First-principles data

Formula  Space group  Method  Result
K2Mn3(HPO3)4  R-3m  r²SCAN+U  elastic constant (C11) 164 GPa; elastic constant (C12) 70.3 GPa; elastic constant (C13) 39.4 GPa; elastic constant (C33) 77.0 GPa; elastic constant (C44) 16.3 GPa; elastic constant (C14) -0.7 GPa
Sr<sub>3</sub>PN  Pm-3m  r²SCAN+rVV10  elastic constant (C11) 132 GPa; elastic constant (C12) 17.2 GPa; elastic constant (C44) 37.1 GPa